Calculated properties

Q: What does HSE06 on r2SCAN geometries give for an In atom (bonded to 6 O; 3.94 Å from the defect) at an O vacancy (charge 0; the missing O was bonded to 4 In; nearest metals In at 2.0 Å, In at 2.1 Å, In at 2.5 Å, In at 2.5 Å and Ga at 3.5 Å) in low-density non-crystalline InGaZnO$_{4}$ (mass density 5.53 g/cm³) (remark: such values missed their lab check, which had only other elements; a learned potential made the glass)?
A: The quadrupole coupling C_Q of ¹¹⁵In is 158 MHz.